Simulation summary

Nb2Rh6B (Fm-3m) by r²SCAN → Nb 4d electron count per atom (filled states) 3.9, barycentre of the filled part of the Nb 4d band referenced to the Fermi energy -3.44 eV, Rh 4d electron count per atom (filled states) 8.2, barycentre of the filled part of the Rh 4d band referenced to the Fermi energy -3.36 eV, B 2p electron count per atom (filled states) 2.4, barycentre of the filled part of the B 2p band referenced to the Fermi energy -5.47 eV